Relaxed structures from a DFT study of S on O's site next to Zn on Ga's site in Ga2O3 (C2/m)

They can include metastable forms and reference structures, such as a clean host or a free molecule. Learned potentials proposed many of the starting structures, and made any amorphous part.

A periodic cell (Ga67O101SZn, charge -1), relaxed in DD-r2SCAN (26.5% exact exchange):
170
Lattice="-3.3153 -4.5262 -11.2031 -1.3831 -12.0698 5.6015 -10.7797 6.0349 -5.6015" pbc="T T T"
Ga -13.421 1.511 -15.16
O -12.959 -4.521 -13.395
O -12.986 -1.495 -13.405
O -12.979 1.502 -13.395
Ga -10.095 -3.031 -12.836
Ga -10.103 -0.013 -12.844
O -9.087 -4.533 -12.596
O -9.112 -1.518 -12.558
Ga -13.315 -3.001 -12.256
Ga -13.284 -6.032 -12.245
Ga -13.33 0.002 -12.242
O -11.426 -6.029 -11.577
O -5.299 -4.485 -11.592
O -11.459 -2.977 -11.589
O -11.438 0.005 -11.565
O -7.278 -6.032 -11
O -13.453 -7.538 -10.85
O -13.463 -4.521 -10.85
O -7.37 -3.01 -10.839
Ga -11.592 -10.569 -10.153
Ga -11.614 -7.565 -10.151
Ga -5.512 -6.033 -10.179
Ga -11.617 -4.502 -10.162
Ga -5.478 -3.001 -10.189
Ga -11.596 -1.502 -10.174
Ga -11.596 1.507 -10.178
O -9.787 -7.662 -9.904
Zn -8.849 -6.035 -9.889
O -3.605 -6.032 -9.883
O -9.789 -4.408 -9.915
O -9.703 -1.495 -9.833
O -9.7 1.507 -9.841
Ga -8.712 0.001 -9.552
Ga -8.71 -9.049 -9.537
Ga -8.713 -3.022 -9.548
O -11.94 -12.082 -9.001
O -11.995 -9.082 -8.999
O -5.728 -7.58 -9.047
O -11.949 -6.032 -9.013
O -5.732 -4.486 -9.049
O -11.996 -2.986 -9.007
O -5.826 -1.496 -9.017
O -11.944 0.007 -9.018
O -11.92 3.017 -9.033
S -7.837 -6.039 -7.917
O -8.25 -12.107 -7.781
O -8.249 -9.126 -7.769
O -8.248 -2.95 -7.782
O -8.239 0.028 -7.796
Ga -5.386 -13.577 -7.25
Ga -11.484 -9.07 -7.257
Ga -11.448 -6.036 -7.266
Ga -11.485 -3.003 -7.264
Ga -5.392 -1.508 -7.252
Ga -11.481 0.005 -7.259
Ga -11.461 3.014 -7.274
Ga -5.393 -10.559 -7.242
Ga -5.445 -7.532 -7.244
Ga -5.443 -4.529 -7.248
O -4.402 -12.069 -6.963
O -10.497 -10.577 -6.955
O -4.427 -9.043 -6.953
O -10.494 -7.563 -6.959
O -10.494 -4.508 -6.963
O -4.422 -3.021 -6.962
O -10.492 -1.498 -6.966
O -10.478 1.504 -6.989
O -10.478 4.522 -6.993
O -4.444 -6.031 -6.945
Ga -2.527 -3.022 -6.653
Ga -8.6 -13.605 -6.623
Ga -8.593 -10.61 -6.631
Ga -8.611 -7.644 -6.556
Ga -8.61 -4.429 -6.565
Ga -8.588 -1.467 -6.644
Ga -8.592 1.52 -6.634
O -6.711 -13.572 -5.961
O -12.811 -9.062 -5.969
O -12.784 -6.035 -5.972
O -6.714 -1.484 -5.955
O -6.718 1.515 -5.953
O -6.715 -10.585 -5.942
O -6.681 -7.619 -5.853
O -6.682 -4.451 -5.859
O -2.667 -1.502 -5.271
O -8.761 -12.075 -5.235
O -8.767 -9.079 -5.213
O -2.7 -7.525 -5.246
O -8.753 -6.037 -5.183
O -2.693 -4.521 -5.245
O -8.767 -2.996 -5.224
O -8.755 0.002 -5.249
O -8.765 3.01 -5.24
Ga -6.874 -12.065 -4.56
Ga -12.963 -7.546 -4.582
Ga -6.878 0.004 -4.566
Ga -6.862 -9.055 -4.524
Ga -6.896 -6.031 -4.512
Ga -6.867 -3.011 -4.531
Ga -6.894 3.012 -4.548
O -4.962 -15.065 -4.264
O -4.986 0.009 -4.253
O -11.05 1.484 -4.268
O -4.976 -12.061 -4.231
O -4.972 -9.059 -4.191
O -11.072 -7.551 -4.244
O -5 -6.031 -4.202
O -11.068 -4.531 -4.24
O -4.977 -3 -4.22
O -11.07 -1.514 -4.238
Ga -3.991 -13.568 -3.953
Ga -3.991 -1.495 -3.988
Ga -10.077 -0.012 -3.955
Ga -10.116 3.015 -3.964
Ga -3.987 -10.561 -3.938
Ga -10.102 -9.06 -3.933
Ga -4.005 -7.536 -3.937
Ga -10.095 -6.043 -3.93
Ga -4.013 -4.52 -3.948
Ga -10.096 -3.022 -3.939
O -7.219 -10.562 -3.396
O -7.233 -7.549 -3.363
O -7.231 -4.514 -3.363
O -7.237 -1.499 -3.414
O -7.23 1.501 -3.403
O -3.481 -1.501 -2.262
O -3.55 -13.579 -2.193
O -3.542 -10.558 -2.176
O -9.631 -9.048 -2.181
O -3.561 -7.532 -2.17
O -9.644 -6.046 -2.177
O -3.55 -4.528 -2.188
O -9.632 -3.018 -2.187
O -3.545 1.507 -2.195
Ga -6.778 -1.505 -1.653
Ga -6.768 -10.562 -1.634
Ga -6.77 -7.54 -1.612
Ga -6.766 -4.512 -1.605
O -5.781 -12.07 -1.363
O -11.855 -4.52 -1.384
O -5.77 -3 -1.378
O -5.786 -9.054 -1.34
O -5.79 -6.029 -1.329
Ga -3.852 -2.992 -1.072
Ga -3.853 -0.021 -1.07
Ga -3.881 -12.071 -1.044
Ga -3.892 -9.046 -1.03
Ga -9.978 -7.545 -1.02
Ga -3.899 -6.02 -1.017
Ga -9.972 -4.533 -1.038
O -2.019 -9.049 -0.354
O -2.019 -6.046 -0.358
O -8.131 -4.562 -0.363
O -1.988 -3.056 -0.388
O -8.106 -7.554 -0.337
O -4.054 -10.562 0.361
O -4.062 -7.55 0.375
O -10.153 -6.051 0.361
O -4.055 -4.534 0.373
Ga -2.18 -10.563 1.028
Ga -2.188 -7.548 1.046
Ga -2.171 -4.543 1.019
O -6.379 -9.057 1.371
O -6.384 -6.052 1.388
Ga -5.384 -10.557 1.649
Ga -5.393 -7.549 1.662
O -2.511 -12.071 2.171
O -2.52 -9.06 2.191
O -2.516 -6.047 2.195
Ga -2.056 -12.068 3.932

A periodic cell (Ga67O101SZn, charge +3), relaxed in r2SCAN:
170
Lattice="-3.3555 -4.5596 -11.2827 -1.3864 -12.1589 5.6413 -10.8701 6.0794 -5.6413" pbc="T T T"
Ga -13.483 1.537 -15.237
O -13.037 -4.541 -13.562
O -13.033 -1.518 -13.501
O -13.048 1.549 -13.444
Ga -10.167 -3.044 -12.975
Ga -10.203 -0.002 -12.959
O -9.193 -1.516 -12.687
Ga -13.367 -6.079 -12.46
Ga -13.402 -3.044 -12.385
Ga -13.397 -0.039 -12.323
O -11.501 -6.092 -11.779
O -11.504 -3.048 -11.686
O -5.37 -4.54 -11.635
O -11.524 -0.012 -11.627
O -13.558 -7.599 -11.048
O -13.54 -4.575 -11.03
O -7.415 -6.067 -10.91
O -7.449 -3.041 -10.923
O -13.568 -1.554 -10.923
Ga -11.643 -7.644 -10.391
Ga -11.634 -4.549 -10.381
Ga -11.709 -10.64 -10.258
Ga -5.529 -6.057 -10.203
Ga -5.553 -3.035 -10.244
Ga -11.688 -1.566 -10.235
Ga -11.687 1.405 -10.173
O -9.751 -4.563 -9.952
O -9.761 -7.6 -9.947
O -3.623 -6.048 -9.899
O -9.785 -1.537 -9.917
O -9.798 1.506 -9.917
Ga -8.763 -6.084 -9.652
Ga -8.787 -9.114 -9.613
Ga -8.777 -3.042 -9.617
Ga -8.802 -0.014 -9.622
O -11.938 -6.096 -9.313
O -12.088 -12.147 -9.087
O -12.067 -9.095 -9.13
O -5.888 -4.535 -9.066
O -12.045 -3.101 -9.116
O -5.974 -1.534 -9.125
O -5.914 -7.555 -9.039
O -12.062 -0.08 -9.045
O -12.049 2.897 -8.985
O -14.193 -7.395 -8.039
O -8.413 -6.091 -7.851
O -8.31 -3.053 -7.85
O -8.321 -0.02 -7.857
O -8.332 -12.144 -7.826
O -8.327 -9.116 -7.844
Ga -11.295 -6.091 -7.634
Ga -5.535 -1.542 -7.368
Ga -5.455 -10.605 -7.285
Ga -11.633 -9.127 -7.345
Ga -5.43 -7.575 -7.274
S -13.723 -6.077 -7.296
Ga -5.411 -4.541 -7.297
Ga -11.626 -3.067 -7.334
Ga -11.583 -0.046 -7.277
Ga -5.435 -13.624 -7.243
Ga -11.554 2.988 -7.215
O -10.609 4.555 -7.073
O -4.432 -12.113 -7.006
O -10.623 -10.624 -7.028
O -4.448 -9.1 -6.981
O -10.61 -7.625 -7.013
O -4.426 -6.06 -6.996
O -10.594 -4.562 -7.013
O -4.413 -2.988 -7.036
O -10.608 -1.575 -7.01
O -10.579 1.463 -6.988
Ga -8.704 -10.622 -6.688
Ga -8.67 -7.615 -6.678
Ga -8.65 -4.562 -6.69
Ga -8.693 -1.538 -6.705
Ga -8.679 1.504 -6.707
Ga -8.683 -13.654 -6.648
Ga -2.596 -3.166 -6.507
O -6.778 -13.659 -5.977
O -6.791 -10.623 -5.992
O -12.965 -9.033 -6.012
O -6.783 -7.598 -5.988
O -6.768 -4.577 -6.015
O -6.793 -1.544 -6.014
O -6.797 1.526 -6.015
O -8.865 -12.149 -5.295
O -8.866 -9.104 -5.299
O -8.855 -6.086 -5.289
O -8.847 -3.063 -5.304
O -8.836 -0.019 -5.31
O -8.854 3.04 -5.305
O -2.702 -4.626 -5.223
O -2.728 -1.713 -5.111
Ga -6.948 -0.009 -4.654
Ga -6.994 -12.147 -4.6
Ga -6.961 -9.113 -4.608
Ga -6.952 -6.103 -4.584
Ga -6.965 -3.072 -4.617
Ga -6.988 3.059 -4.613
Ga -13.126 -7.788 -4.409
O -4.913 -0.009 -4.369
O -5.065 -12.162 -4.292
O -11.232 -7.614 -4.317
O -11.244 -4.571 -4.335
O -5.055 -3.114 -4.275
O -11.188 -1.509 -4.296
O -11.174 1.544 -4.26
O -5.007 -15.175 -4.219
Ga -4.039 -13.656 -4.181
Ga -4.047 -10.665 -4.197
O -5.025 -9.153 -4.198
O -5.033 -6.138 -4.239
Ga -10.216 -3.05 -4.053
Ga -10.195 -9.126 -3.998
Ga -10.227 -6.089 -4.03
Ga -10.183 0.016 -4.033
Ga -10.169 3.056 -3.984
Ga -4.007 -7.636 -3.946
Ga -4.062 -4.624 -3.932
Ga -4.134 -1.622 -3.825
O -7.374 -10.616 -3.483
O -7.211 -1.518 -3.491
O -7.227 1.499 -3.477
O -7.3 -7.621 -3.428
O -7.298 -4.581 -3.449
O -3.331 -10.849 -2.405
O -9.758 -6.095 -2.259
O -9.728 -3.063 -2.297
O -9.742 -9.126 -2.225
O -3.563 -7.639 -2.156
O -3.551 -4.562 -2.18
O -3.525 -1.522 -2.139
O -3.536 1.537 -2.148
Ga -6.919 -10.612 -1.728
Ga -6.817 -7.609 -1.663
Ga -6.794 -4.571 -1.691
Ga -6.776 -1.526 -1.72
O -5.968 -12.157 -1.569
O -5.813 -9.161 -1.391
O -5.816 -6.095 -1.372
O -11.998 -4.55 -1.43
O -5.798 -3.048 -1.405
O -5.792 0.002 -1.44
Ga -10.071 -7.601 -1.075
Ga -10.062 -4.574 -1.127
Ga -3.917 -6.056 -1.031
Ga -3.909 -3.05 -0.993
Ga -3.917 0.011 -0.985
Ga -3.993 -9.003 -0.869
O -2.101 -9.228 -0.378
O -8.176 -7.601 -0.384
O -8.164 -4.574 -0.423
O -2.046 -6.088 -0.332
O -2.027 -3.037 -0.304
Zn -4.673 -12.165 -0.235
O -10.233 -6.068 0.323
O -4.102 -7.543 0.419
O -4.085 -4.547 0.377
O -4.131 -10.452 0.527
Ga -2.211 -7.489 1.102
Ga -2.21 -4.507 1.091
Ga -2.27 -10.467 1.221
O -6.468 -9.059 1.365
O -6.451 -6.052 1.368
Ga -5.47 -7.553 1.705
Ga -5.54 -10.547 1.812
O -2.548 -12.163 2.092
O -2.575 -6.011 2.238
O -2.569 -8.983 2.276
Ga -2.109 -12.159 3.949

A periodic cell (Ga67O101SZn, charge +1), relaxed in r2SCAN:
170
Lattice="-3.3555 -4.5596 -11.2827 -1.3864 -12.1589 5.6413 -10.8701 6.0794 -5.6413" pbc="T T T"
Ga -13.549 -1.528 -15.257
Ga -13.521 1.512 -15.254
O -13.046 -4.569 -13.486
O -13.057 -1.528 -13.496
O -13.06 1.51 -13.487
Ga -10.2 -3.045 -12.935
Ga -10.173 0.013 -12.939
O -9.197 -4.571 -12.651
O -9.202 -1.527 -12.642
Ga -13.42 -6.078 -12.323
Ga -13.421 -3.042 -12.34
Ga -13.385 -0.02 -12.33
O -11.527 -6.091 -11.636
O -11.544 -3.033 -11.646
O -11.515 0 -11.641
O -5.376 -4.561 -11.538
O -7.417 -6.096 -11.057
O -13.608 -7.616 -10.912
O -13.598 -4.568 -10.928
O -7.425 -3.09 -10.877
O -13.577 -1.521 -10.927
Ga -5.531 -2.902 -10.413
Ga -5.53 -6.207 -10.326
Ga -11.683 -10.637 -10.222
Ga -11.737 -7.613 -10.217
Ga -11.745 -4.537 -10.238
Ga -11.693 -1.516 -10.235
Ga -11.68 1.518 -10.248
Ga -8.923 -6.066 -9.996
O -9.834 -4.503 -9.972
O -9.81 -7.628 -9.923
O -3.688 -6.066 -9.863
O -9.78 -1.517 -9.901
O -9.787 1.51 -9.897
Ga -8.751 -9.123 -9.593
Ga -8.788 -3.026 -9.581
Ga -8.782 0.001 -9.619
O -12.04 -12.153 -9.063
O -12.062 -9.128 -9.067
O -5.819 -7.669 -9.108
O -12.056 -6.064 -9.088
O -12.061 -3.026 -9.073
O -5.911 -1.541 -9.109
O -12.056 0.006 -9.086
O -12.03 3.043 -9.098
O -6.344 -4.974 -8.719
S -7.686 -5.853 -8.132
O -8.32 -12.162 -7.855
O -8.24 -9.173 -7.856
O -8.293 0.032 -7.85
O -8.327 -2.966 -7.807
Ga -5.456 -10.652 -7.307
Ga -11.538 -9.096 -7.308
Ga -5.467 -7.637 -7.287
Ga -11.581 -6.068 -7.315
Ga -11.571 -3.024 -7.309
Ga -5.468 -1.524 -7.324
Ga -11.58 0.004 -7.316
Ga -11.543 3.029 -7.339
O -10.565 -7.559 -7.089
O -10.558 -4.55 -7.053
Ga -5.36 -4.584 -7.07
O -4.439 -3.042 -7.077
O -4.447 -12.163 -7.021
O -10.566 -10.629 -7.01
O -4.451 -9.143 -7.022
O -4.425 -6.124 -6.999
O -10.58 -1.506 -7.013
O -10.572 1.512 -7.027
O -10.59 4.557 -6.986
Ga -8.695 -13.652 -6.714
Ga -8.65 -10.636 -6.691
Ga -2.503 -3.04 -6.697
Ga -8.667 -1.452 -6.675
Ga -8.667 1.537 -6.676
Zn -8.688 -7.716 -6.524
Ga -8.712 -4.416 -6.538
O -6.779 -13.653 -6.058
O -6.764 -10.664 -5.983
O -12.885 -9.116 -6.008
O -12.901 -6.075 -5.996
O -6.767 -1.505 -5.991
O -6.776 1.534 -5.983
O -6.707 -7.612 -5.9
O -6.742 -4.494 -5.873
O -8.831 -12.193 -5.283
O -8.817 -5.982 -5.281
O -2.708 -4.549 -5.3
O -2.688 -1.521 -5.308
O -8.827 0.014 -5.284
O -8.847 3.053 -5.265
O -8.814 -9.241 -5.199
O -8.839 -2.985 -5.232
Ga -6.956 -12.116 -4.586
Ga -6.933 -9.111 -4.562
Ga -13.049 -7.599 -4.606
Ga -6.927 0.021 -4.602
Ga -6.951 3.048 -4.574
Ga -6.947 -6.078 -4.54
Ga -6.922 -3.02 -4.534
O -5.049 -12.176 -4.267
O -11.133 -7.604 -4.287
O -11.164 -4.56 -4.271
O -5.003 -3.026 -4.26
O -11.167 -1.519 -4.263
O -5.023 0.012 -4.255
O -11.151 1.5 -4.289
O -5.103 -15.233 -4.216
O -5.027 -9.126 -4.234
O -5.026 -6.066 -4.245
Ga -4.073 -13.697 -3.971
Ga -4.055 -10.654 -3.97
Ga -10.17 -9.14 -3.953
Ga -4.04 -7.598 -3.978
Ga -10.158 -6.075 -3.98
Ga -4.019 -4.557 -3.973
Ga -4.014 -1.501 -4.007
Ga -10.16 -0.009 -3.975
Ga -10.194 -3.036 -3.947
O -7.275 -10.641 -3.405
O -7.331 -7.591 -3.397
O -7.298 -4.541 -3.383
O -7.305 -1.495 -3.442
O -7.295 1.52 -3.427
O -3.57 -13.686 -2.215
O -3.577 -10.653 -2.2
O -9.717 -9.108 -2.181
O -3.573 -7.6 -2.203
O -9.727 -6.078 -2.197
O -3.552 -4.574 -2.21
O -9.717 -3.044 -2.185
O -3.517 -1.506 -2.246
O -3.565 1.52 -2.188
Ga -6.862 -1.516 -1.682
Ga -6.818 -10.642 -1.635
Ga -6.832 -7.597 -1.636
Ga -6.827 -4.553 -1.618
O -5.842 -12.179 -1.375
O -5.836 -9.117 -1.353
O -5.835 -6.077 -1.361
O -5.832 -3.016 -1.371
O -11.987 -4.562 -1.337
Ga -3.925 -9.122 -1.054
Ga -3.905 -3.055 -1.115
Ga -3.925 -0.008 -1.088
Ga -3.93 -12.167 -1.049
Ga -10.054 -7.594 -1.032
Ga -3.933 -6.09 -1.041
Ga -10.06 -4.566 -1.038
O -2.033 -9.127 -0.366
O -2.039 -6.09 -0.364
O -2.018 -3.061 -0.403
O -8.172 -7.592 -0.337
O -8.183 -4.561 -0.343
O -4.087 -4.551 0.349
O -4.092 -10.647 0.36
O -4.092 -7.606 0.355
O -10.236 -6.079 0.367
Ga -2.203 -10.653 1.036
Ga -2.204 -7.619 1.033
Ga -2.195 -4.626 1.036
O -6.422 -9.113 1.397
O -6.421 -6.066 1.372
Ga -5.42 -10.624 1.666
Ga -5.431 -7.585 1.655
O -2.546 -12.168 2.218
O -2.559 -9.136 2.186
O -2.555 -6.118 2.201
Ga -2.065 -9.113 3.937
Ga -2.085 -12.167 3.991

A periodic cell (Ga67O101SZn, charge -1), relaxed in r2SCAN:
170
Lattice="-3.3555 -4.5596 -11.2827 -1.3864 -12.1589 5.6413 -10.8701 6.0794 -5.6413" pbc="T T T"
Ga -13.543 1.522 -15.265
O -13.067 -4.555 -13.49
O -13.094 -1.507 -13.499
O -13.087 1.513 -13.489
Ga -10.19 -3.053 -12.931
Ga -10.197 -0.013 -12.937
O -9.173 -4.565 -12.689
O -9.199 -1.53 -12.65
Ga -13.402 -6.077 -12.333
Ga -13.433 -3.024 -12.344
Ga -13.448 0.002 -12.33
O -11.529 -6.074 -11.656
O -5.355 -4.521 -11.671
O -11.561 -3 -11.669
O -11.54 0.005 -11.645
O -7.356 -6.077 -11.075
O -13.571 -7.594 -10.93
O -13.581 -4.554 -10.929
O -7.442 -3.034 -10.918
Ga -5.565 -6.078 -10.255
Ga -5.534 -3.022 -10.259
Ga -11.695 -10.648 -10.224
Ga -11.714 -7.62 -10.223
Ga -11.717 -4.536 -10.235
Ga -11.699 -1.513 -10.245
Ga -11.699 1.519 -10.249
O -9.872 -7.713 -9.971
O -3.645 -6.077 -9.95
O -9.874 -4.446 -9.983
Zn -8.925 -6.079 -9.943
O -9.791 -1.505 -9.901
O -9.787 1.518 -9.909
Ga -8.792 -9.116 -9.604
Ga -8.795 -3.045 -9.615
Ga -8.792 0.001 -9.619
O -12.053 -12.172 -9.066
O -12.107 -9.149 -9.064
O -5.793 -7.635 -9.112
O -12.062 -6.077 -9.079
O -5.798 -4.52 -9.114
O -12.108 -3.008 -9.073
O -5.892 -1.507 -9.082
O -12.057 0.008 -9.082
O -12.034 3.04 -9.097
S -7.906 -6.084 -7.973
O -8.304 0.027 -7.852
O -8.315 -12.195 -7.837
O -8.314 -9.192 -7.825
O -8.313 -2.973 -7.838
Ga -5.437 -13.678 -7.304
Ga -5.444 -10.638 -7.296
Ga -11.582 -9.136 -7.311
Ga -5.495 -7.588 -7.297
Ga -11.548 -6.08 -7.321
Ga -5.494 -4.563 -7.301
Ga -11.583 -3.025 -7.318
Ga -5.443 -1.519 -7.305
Ga -11.579 0.005 -7.313
Ga -11.56 3.036 -7.328
O -4.444 -12.159 -7.014
O -10.587 -10.655 -7.007
O -4.47 -9.11 -7.006
O -10.585 -7.618 -7.012
O -4.486 -6.075 -6.997
O -10.585 -4.541 -7.016
O -4.465 -3.043 -7.015
O -10.583 -1.51 -7.018
O -10.568 1.515 -7.041
O -10.568 4.555 -7.045
Ga -8.675 -13.705 -6.671
Ga -8.668 -10.687 -6.68
Ga -2.556 -3.044 -6.701
Ga -8.663 -1.48 -6.693
Ga -8.667 1.531 -6.683
Ga -8.686 -7.697 -6.605
Ga -8.685 -4.466 -6.614
O -6.77 -13.672 -6.001
O -6.774 -10.662 -5.983
O -12.917 -9.128 -6.009
O -12.891 -6.08 -6.012
O -6.773 -1.496 -5.995
O -6.777 1.526 -5.993
O -6.739 -7.674 -5.892
O -6.74 -4.486 -5.899
O -8.836 -12.165 -5.275
O -8.842 -9.145 -5.253
O -2.728 -7.581 -5.286
O -2.721 -4.554 -5.285
O -8.841 -3.018 -5.265
O -2.695 -1.513 -5.311
O -8.83 0.001 -5.289
O -8.84 3.032 -5.28
O -8.829 -6.081 -5.222
Ga -6.933 -12.154 -4.591
Ga -6.92 -9.122 -4.555
Ga -13.068 -7.602 -4.614
Ga -6.925 -3.033 -4.562
Ga -6.937 0.003 -4.597
Ga -6.952 3.034 -4.58
Ga -6.955 -6.076 -4.543
O -5.006 -15.176 -4.292
O -5.02 -12.15 -4.26
O -11.163 -7.606 -4.273
O -11.159 -4.565 -4.269
O -11.161 -1.526 -4.266
O -5.03 0.009 -4.282
O -11.141 1.495 -4.296
O -5.015 -9.126 -4.219
O -5.043 -6.076 -4.229
O -5.021 -3.023 -4.248
Ga -4.026 -13.668 -3.979
Ga -4.021 -10.639 -3.964
Ga -10.185 -9.126 -3.96
Ga -4.04 -7.592 -3.962
Ga -10.177 -6.087 -3.955
Ga -4.049 -4.554 -3.973
Ga -10.179 -3.044 -3.966
Ga -4.026 -1.506 -4.012
Ga -10.16 -0.012 -3.981
Ga -10.198 3.037 -3.989
O -7.289 -10.64 -3.421
O -7.302 -7.605 -3.388
O -7.301 -4.547 -3.389
O -7.305 -1.511 -3.437
O -7.3 1.512 -3.429
O -3.503 -1.512 -2.276
O -3.571 -13.679 -2.208
O -3.562 -10.636 -2.191
O -9.699 -9.115 -2.197
O -3.582 -7.587 -2.185
O -9.712 -6.091 -2.191
O -3.571 -4.561 -2.203
O -9.7 -3.041 -2.203
O -3.566 1.518 -2.21
Ga -6.831 -1.516 -1.664
Ga -6.822 -10.64 -1.648
Ga -6.825 -7.595 -1.626
Ga -6.822 -4.545 -1.62
O -5.827 -12.158 -1.376
O -5.832 -9.12 -1.352
O -11.949 -4.554 -1.395
O -5.816 -3.024 -1.391
O -5.837 -6.073 -1.341
Ga -3.913 -12.16 -1.052
Ga -3.885 -3.015 -1.079
Ga -3.886 -0.021 -1.078
Ga -3.923 -9.113 -1.038
Ga -10.057 -7.601 -1.028
Ga -3.932 -6.065 -1.025
Ga -10.051 -4.567 -1.046
O -2.035 -9.115 -0.354
O -2.035 -6.09 -0.358
O -8.193 -4.594 -0.363
O -2.004 -3.076 -0.387
O -8.169 -7.61 -0.337
O -4.086 -10.64 0.361
O -4.093 -7.605 0.375
O -10.231 -6.095 0.362
O -4.087 -4.565 0.373
Ga -2.195 -10.641 1.036
Ga -2.187 -4.577 1.028
Ga -2.203 -7.604 1.054
O -6.426 -9.124 1.384
O -6.432 -6.097 1.399
Ga -5.423 -10.636 1.663
Ga -5.433 -7.605 1.676
O -2.538 -12.16 2.186
O -2.546 -9.127 2.206
O -2.542 -6.091 2.21
Ga -2.068 -12.157 3.958
